crystal & space group & system & functional & result \\
\hline
RbNa2NiO2 & I4/mmm & (100) surface, 4.6 Å film & HSE06 & net spin moment 0.17 μ_B/atom \\
CuZn$_{3}$Ga & Cmcm & (110) facet, t$_{film}$ = 8.1 Å & r2SCAN & surface energy σ 1.04 J m-2 \\
HfPtCuIn & F$\bar{4}$3m & - & PBEsol & B$_{0}$ 165 GPa \\
Hg2ZnTe3 & P3m1 & In substituting for Hg (site 1 of 2), 1 in 8 & r2SCAN & substitutional energy 0.03 eV \\